Computed values

According to r2SCAN, perovskite bismuth indate (#33) has a wavenumber of the lowest-lying optical phonon at the Brillouin zone centre (negative if imaginary) of 62.69 cm⁻¹, an average high-frequency dielectric constant of 5.437 and a mean long-wavelength refractive index of 2.332.